HSE06-D3(BJ)//r2SCAN+rVV10 predicts that the reaction Ru(dmbd)(CO)2* + H2 → Ru(dmbd)(CO)2(H2) (which leaves the surface) on β-Si3N4(0001) with 6.0 OH and 6.0 NH per nm², carrying the product of Ru(dmbd)(CO)3 → Ru(dmbd)(CO)2* + CO (surface cell area 1.50 nm²) (remark: not checked against measurements; the slab has a lower form) has a ΔE, separated reactants → adsorbed products of -0.31 eV, a reaction energy including product desorption, relative to the separated reactants of 0.28 eV and a desorption energy E_des of the gas-phase product of 0.60 eV.